Simulation summary

α-quartz SiO2 in P3221, copper interstitial defect adjacent to a nitrogen-on-oxygen substitution, lowest formation energy configuration for each q
functional: DD-r2SCAN
remark: the supercell may bias an open shell's anisotropy; not checked against measurements
slope of the formation energy with tensile biaxial strain in the (001) plane (charge +1, Fermi level at the valence band top): -78 meV/%
slope of the formation energy with tensile strain under uniaxial stress along [100] (charge +1, Fermi level at the valence band top, minimum over orientations): -44 meV/%
slope of the formation energy with tensile strain under uniaxial stress along [100] (charge +1, Fermi level at the valence band top, maximum over orientations): -20 meV/%

Hf0.5Zr0.5O2:Dy (Pca2₁, 18.8% cation-site substitution, 4.69% of O sites vacant for charge balance), cell and ions relaxed to zero stress, single Hf13Zr13Dy6O61 SQS cell
functional: r2SCAN+rVV10
remark: not checked against measurements; the polar phase is strongly distorted; a more distorted form of the stress-free polar phase is lower
lattice constant a: 5.240 Å
lattice constant b: 5.131 Å
lattice constant c: 5.138 Å

an isolated pair of neutral Cu and Ru atoms, lowest electronic state found, head-on collision, by centre-of-mass energy
functional: scalar-relativistic r2SCAN
remark: not checked against measurements
distance of closest approach (at 1 eV): 1.773 Å
distance of closest approach (at 3 eV): 1.681 Å
distance of closest approach (at 10 eV): 1.507 Å
distance of closest approach (at 30 eV): 1.289 Å
distance of closest approach (at 100 eV): 1.040 Å
distance of closest approach (at 300 eV): 0.817 Å

ZrO2:Gd (Pca2₁, 6.25% cation-site substitution, 1.56% of O sites vacant for charge balance), cell and ions relaxed to zero stress, single Zr30Gd2O63 SQS cell
functional: HSE06
mean static permittivity (at fixed strain): 26.2
static permittivity along the long axis a (at fixed strain): 20.9
static permittivity along b (at fixed strain): 26.8
static permittivity along the polar axis c (at fixed strain): 30.7

bare Cu(111) surface, one impact of a neutral 25 eV Ar atom, incident along the normal, on a line that passes 1.39 Å from Cu at the top and 1.43 Å from Cu at the top, slab at 0 K, at the moment of the greatest force on the projectile
functional: PBEsol on r2SCAN geometries
remark: not checked against measurements; one trajectory, not a mean
potential energy (relative to the slab at rest and the projectile far away): 12.44 eV

bare Ru(0001), N atom (bonded to 2 N, and to Ru of the surface) of intact adsorbed benzotriazole, coverage 0.99 per nm²
functional: PBEsol ΔSCF on r2SCAN+rVV10 geometries
remark: its lab check passed, but had no case like this
core-level N 1s binding energy (from the Fermi level, calibrated to one measured line): 399.40 eV

tin-alloyed rutile TiO2 containing 3 Sn in place of Ti per 8 formula units, one fully relaxed SQS cell, Imm2, axes of the ideal rutile cell, a ≤ b
functional: LDA
remark: not checked against measurements; functionals give different space groups
lattice constant a: 4.628 Å
lattice constant b: 4.628 Å
lattice constant c: 3.020 Å
volume per formula unit: 32.34 Å³
largest deviation of a cell angle from 90°: 0.2 degrees

amorphous In-Ga-Zn oxide (In:Ga:Zn = 3:1:1), O atom (bonded to 3 In and 1 Zn; 3.68 Å from the defect) at an O vacancy holding one H (charge +1; as H on metal; the missing O was bonded to 1 In and 3 Zn; nearest metals Zn at 2.0 Å, Zn at 2.1 Å, Zn at 2.4 Å, In at 2.5 Å and In at 3.0 Å)
functional: LAK on r2SCAN geometries
remark: such values missed their lab check; a learned potential made the glass
quadrupole coupling C_Q of ¹⁷O: 1.73 MHz